[r2SCAN+rVV10] Ag_3 cluster on an h-BN monolayer, lowest-energy non-flat-lying structure: shortest Ag-Ag distance in the cluster = 2.56 angstrom, minimum distance to surface N atoms = 2.39 angstrom, Bader net charge on the supported cluster (positive = electron-deficient) = -0.03 e, net Hirshfeld spin moment of the cluster = 0.9 μ_B, adhesion energy relative to the free cluster frozen in its supported geometry (positive = bound) = 0.80 eV